First-principles data

platinum (#225), Mg substitutional (Mg(Pt)), 1 in 27; LDA; average DOS within approximately ±0.4 eV of the Fermi level 1.357 states/eV per atom
ScTe (P4/nmm); r²SCAN; average DOS within approximately ±0.4 eV of the Fermi level 0.647 states/eV per atom
NiAg8 (I4/mmm); GGA-PBEsol; average DOS within approximately ±0.4 eV of the Fermi level 0.423 states/eV per atom
CrMo2WN4 (#156); r²SCAN+SOC (remark: doubtful: the average over energy may be far from the value at the Fermi level itself, and can even change the other way); average DOS within approximately ±0.4 eV of the Fermi level 0.470 states/eV per atom
Cu3MgSr3 (#11), neutral Sr vacancy (V(Sr)) (6-fold site), 28-atom cell; GGA-PBEsol; average DOS within approximately ±0.4 eV of the Fermi level 0.568 states/eV per atom
IrMgNa2O4 (#10), Cl incorporated on the O sublattice (Cl(O)) (6-fold site), 1 in 16; r²SCAN; average DOS within approximately ±0.4 eV of the Fermi level 0.289 states/eV per atom; spin polarization near the Fermi level -61.11 %; total spin moment per cell 2.996 μB; largest local magnetic moment (spin contribution) 0.503 μB
GaRhMg (#157); SCAN; average DOS within approximately ±0.4 eV of the Fermi level 0.363 states/eV per atom
PbSn2Sr3Ba3Ge3 (#5); HSE; average DOS within approximately ±0.4 eV of the Fermi level 0.306 states/eV per atom
W3NbSSe7 (#6), neutral Se vacancy (V(Se)) (site 2 of 7), 24-atom cell; GFN1-xTB (tight binding); average DOS within approximately ±0.4 eV of the Fermi level 0.501 states/eV per atom
Sn2NiY6 (#189), Ge incorporated on the Sn sublattice (Ge(Sn)), 1 in 6; vdW-DF2; average DOS within approximately ±0.4 eV of the Fermi level 1.359 states/eV per atom
V2ScBaO8 (#164), neutral O vacancy (Vac(O)) (1-fold site), 36-atom cell; HSE; average DOS within approximately ±0.4 eV of the Fermi level 0.162 states/eV per atom; spin polarization near the Fermi level -33.76 %; total spin moment per cell 1 μB; largest local magnetic moment (spin contribution) 0.394 μB
InTi2N MAX phase, Sc incorporated on the In sublattice (Sc(In)), 1 in 8; HSE; average DOS within approximately ±0.4 eV of the Fermi level 0.424 states/eV per atom